Computed values

At the DFT (LDA) level, CdZn3SeTe3 (space group Amm2, No. 38) shows a theoretical Eg (direct) of 0.849 eV. According to DFT (r2SCAN), InGa6N7 (space group R3m) has a density ρ of 6.268 g/cm³, a mean NN distance of 1.952 Å, a cell length a of 3.227 Å, a unit-cell edge length c of 55.65 Å and a mean distance d_avg of the 4 nearest atoms from the N site of 1.981 Å. According to mBEEF, LaZn4Si3 (space group P4/mmm) (remark: doubtful: it includes the strain energy of another functional's geometry) has a formation enthalpy of -0.19 eV atom⁻¹. According to SG4, Rb2PoI6 (space group I4/m, No. 87) has a compression modulus of 8 GPa. According to hybrid DFT (HSE06), Ba3ZnO4 (barium zinc oxide) (space group R-3c, No. 167) has a theoretical band-gap energy of 3.50 eV. According to DFT (PBEsol), NaIn3P2Se2 (space group P-4m2, No. 115) has a CBM effective mass of 0.09 m_0. According to evGW@r2SCAN, CaSnPbTe3 (space group Imm2) has a theoretical band-gap energy of 1.31 eV. According to DFT (PBEsol), MgZn2WN4 (magnesium zinc tungsten nitride) (space group I-42m, No. 121) has a lowest zone-center optical phonon frequency (negative if imaginary) of 150.4 1/cm. According to DFT (LDA), Zn2Si2PAs3 (space group C2, No. 5) (+3% biaxial strain in the (001) plane) has a mean atomic volume of 20.8 Å³ per atom. At the r2SCAN+D3(BJ)-ATM level, NaLi2SbBr6 (space group R-3) (on the lattice of NaLi2AsBr6) shows a lowest zone-center optical phonon frequency (negative if imaginary) of 57.01 1/cm, an average ε∞ of 3.927, a long-wavelength index of refraction (isotropic average) of 1.982 and an extraordinary minus ordinary refractive index of -0.172. According to DFT (PBEsol), the Mo-V-Ir compound MoVIr2 (space group P4/mmm, No. 123) has a formation enthalpy of -0.40 eV atom⁻¹. According to DFT (PBEsol), the Ti-Rh-Mn-Co compound Ti6Rh2MnCo3 (space group I4mm, No. 107) has a formation enthalpy of -0.54 eV atom⁻¹.